## beryllium sulfide (BeS) (P3̄m1)
HSE06+D3 results
Voigt–Reuss–Hill shear modulus: 21.18 GPa
E_VRH: 53.96 GPa
elastic constant C11: 174.4 GPa
elastic constant C12: 48.01 GPa
elastic constant C13: 4.47 GPa
elastic constant C33: 29.65 GPa

## Bi₂IrSc₄ (C2/c), substitutional platinum impurity at the iridium site, 1 in every 4 substituted
r2SCAN results
cell length a: 12.42 angstrom
b: 11.11 angstrom
lattice parameter c: 5.564 angstrom
average distance from the impurity site to the 10 nearest atoms: 2.771 angstrom
ΔV/V (per-atom volumes): 0.135 %